DFT results

We ran r2SCAN meta-GGA on Ge (Fd-3m) with Si on 1.85% of the Ge sites (8.1×10²⁰ cm⁻³) (periodic array of neutral dopants, at the undoped r2SCAN lattice, no spin-orbit coupling, conduction band edge taken at L) (remark: not checked against measurements) and found that its undoped-host Γ-valley offset E$_Γ$ − E$_c$ is -0.062 eV, its doping-induced change in the conduction valley offset E$_Γ$ − E$_c$ is 0.018 eV, its energy above the CBM of the electron valley 0.81 of the way from the zone center to X, without doping is 0.346 eV and its shift in CB valley position relative to E$_C$ after doping, at 0.81 of the distance from the zone center to X is -0.018 eV.
We ran HSE06 on r²SCAN geometries on diamond-structure Ge (Fd-3m) in which P replaces 1.85% of the atoms (N_P = 8.1×10²⁰ cm⁻³) (periodic array of neutral dopants, at the undoped r2SCAN lattice, no spin-orbit coupling, conduction band edge taken at L) (remark: not checked against measurements) and found that its undoped-host Γ-valley offset E$_Γ$ − E$_c$ is -0.035 eV, its energy above the CBM of the electron valley 0.81 of the way from the zone center to X, without doping is 0.318 eV and its shift in CB valley position relative to E$_C$ after doping, at 0.81 of the distance from the zone center to X is 0.081 eV.
When Al-doped Ge (Fd-3m, 3.12 at.% substitutional Al, 1.4×10²¹ cm⁻³) (periodic array of neutral dopants, at the undoped r2SCAN lattice, no spin-orbit coupling, conduction band edge taken at L) is calculated with LAK on r²SCAN geometries (remark: not checked against measurements), the undoped-host Γ-valley offset E$_Γ$ − E$_c$ is 0.032 eV, the doping-induced change in the conduction valley offset E$_Γ$ − E$_c$ is 0.037 eV, the energy above the CBM of the electron valley 0.81 of the way from the zone center to X, without doping is 0.301 eV and the shift in CB valley position relative to E$_C$ after doping, at 0.81 of the distance from the zone center to X is -0.044 eV.
We ran HSE06 on r²SCAN geometries on diamond-structure Ge (Fd-3m) in which P replaces 0.781% of the atoms (N_P = 3.4×10²⁰ cm⁻³) (periodic array of neutral dopants, at the undoped r2SCAN lattice, no spin-orbit coupling, conduction band edge taken at L) (remark: not checked against measurements) and found that its undoped-host Γ-valley offset E$_Γ$ − E$_c$ is -0.041 eV, its doping-induced change in the conduction valley offset E$_Γ$ − E$_c$ is -0.021 eV, its energy above the CBM of the electron valley 0.81 of the way from the zone center to X, without doping is 0.322 eV and its shift in CB valley position relative to E$_C$ after doping, at 0.81 of the distance from the zone center to X is 0.015 eV.
When Bi-doped Ge (Fd-3m, 3.12 at.% substitutional Bi, 1.4×10²¹ cm⁻³) (periodic array of neutral dopants, at the undoped r2SCAN lattice, no spin-orbit coupling, conduction band edge taken at L) is calculated with HSE06 on r²SCAN geometries (remark: not checked against measurements), the undoped-host Γ-valley offset E$_Γ$ − E$_c$ is -0.047 eV, the doping-induced change in the conduction valley offset E$_Γ$ − E$_c$ is 0.015 eV, the energy above the CBM of the electron valley 0.81 of the way from the zone center to X, without doping is 0.323 eV and the shift in CB valley position relative to E$_C$ after doping, at 0.81 of the distance from the zone center to X is -0.041 eV.
We ran LAK on r²SCAN geometries on diamond-structure Ge (Fd-3m) in which Te replaces 0.781% of the atoms (N_Te = 3.4×10²⁰ cm⁻³) (periodic array of neutral dopants, at the undoped r2SCAN lattice, no spin-orbit coupling, conduction band edge taken at L) (remark: not checked against measurements; its carriers are neither clearly free nor bound) and found that its undoped-host Γ-valley offset E$_Γ$ − E$_c$ is 0.032 eV, its doping-induced change in the conduction valley offset E$_Γ$ − E$_c$ is 0.016 eV, its energy above the CBM of the electron valley 0.81 of the way from the zone center to X, without doping is 0.300 eV and its shift in CB valley position relative to E$_C$ after doping, at 0.81 of the distance from the zone center to X is -0.056 eV.
When Ge (Fd-3m) with N on 0.781% of the Ge sites (3.4×10²⁰ cm⁻³) (periodic array of neutral dopants, at the undoped r2SCAN lattice, no spin-orbit coupling, conduction band edge taken at L) is calculated with TASK on r²SCAN geometries (remark: not checked against measurements), the undoped-host Γ-valley offset E$_Γ$ − E$_c$ is -0.077 eV, the doping-induced change in the conduction valley offset E$_Γ$ − E$_c$ is 0.125 eV, the energy above the CBM of the electron valley 0.81 of the way from the zone center to X, without doping is 0.439 eV and the shift in CB valley position relative to E$_C$ after doping, at 0.81 of the distance from the zone center to X is 0.042 eV.